First-principles data

Compound	Space group	System	Functional	Remark	Result
Ni2GeSi	P21/m, No. 11	-	r2SCAN meta-GGA	-	near-Fermi-level density of states (DOS, window half-width ≈ 0.4 eV) 0.303 states/eV per atom
NaAlTe2	Amm2, No. 38	neutral antisite Al on the Te sublattice (Al_Te) (4-fold site), 36-atom cell	r2SCAN+D3(BJ)	-	near-Fermi-level density of states (DOS, window half-width ≈ 0.4 eV) 0.363 states/eV per atom
GeSi3C3Sn	Pmm2	neutral Sn vacancy, 32-atom cell	PBE+D3(BJ)	-	near-Fermi-level density of states (DOS, window half-width ≈ 0.4 eV) 0.152 states/eV per atom
Mn3Fe5	Im-3m	neutral Fe vacancy (next to 2 Fe and 6 Mn), 32-atom cell	DFT (PBEsol)	-	near-Fermi-level density of states (DOS, window half-width ≈ 0.4 eV) 1.374 states/eV per atom; spin polarization around the Fermi energy 50.31 %; cell spin magnetic moment 51.6 μ_B; maximum local spin moment 2.189 μ_B
B2 CaCd	-	-	DFT (PBE)	-	near-Fermi-level density of states (DOS, window half-width ≈ 0.4 eV) 0.690 states/eV per atom; ħω_p (directional average) 6.037 eV; product of resistivity and electron mean free path, averaged over directions 10.89 10⁻¹⁶ Ω m²
BaSrSi12	Amm2, No. 38	-	DFT-LDA	-	near-Fermi-level density of states (DOS, window half-width ≈ 0.4 eV) 0.286 states/eV per atom; mixing enthalpy with respect to Cmcm SrSi6 and Cmcm BaSi6 0.860 meV/atom
platinum	-	-	TPSS	doubtful	near-Fermi-level density of states (DOS, window half-width ≈ 0.4 eV) 1.463 states/eV per atom
beryllium	P63/mmc, No. 194	-	DFT (PBEsol)	-	near-Fermi-level density of states (DOS, window half-width ≈ 0.4 eV) 0.066 states/eV per atom; ħω_p (directional average) 5.662 eV; ωp (basal plane) 6.058 eV; intraband plasma energy for polarisation parallel to the c axis 4.772 eV; product of resistivity and electron mean free path, averaged over directions 19.44 10⁻¹⁶ Ω m²; resistivity–mean free path product in the basal plane 17.45 10⁻¹⁶ Ω m²
SnSiGe2	R3m, No. 160	neutral F interstitial defect (F_i), 32-atom cell	DFT-LDA	-	near-Fermi-level density of states (DOS, window half-width ≈ 0.4 eV) 0.101 states/eV per atom
HfZrTi2W8	P3m1	Nb substituting for Ti (next to 1 Hf, 3 Ti and 12 W), 25% Nb	r2SCAN meta-GGA	-	near-Fermi-level density of states (DOS, window half-width ≈ 0.4 eV) 0.508 states/eV per atom
Si4Ge3C	P-43m	N substituting for Ge, 1 in 12	DFT (PBEsol)	-	near-Fermi-level density of states (DOS, window half-width ≈ 0.4 eV) 0.160 states/eV per atom
Hf2CN	P2/m, No. 10	H incorporated on the N sublattice (H_N) (site 1 of 2), 1 in 6	DFT (PBEsol)	-	near-Fermi-level density of states (DOS, window half-width ≈ 0.4 eV) 0.225 states/eV per atom